Simulation summary

Crystal	Symmetry	Theory	Remark	Volume [Å³/atom]
Co3 Fe2 Mn3	Pmm2	PBEsol	doubtful	10.0
Ti4Mn2Rh4Au2Al3Ga	Fmm2	r²SCAN+rVV10	-	14.0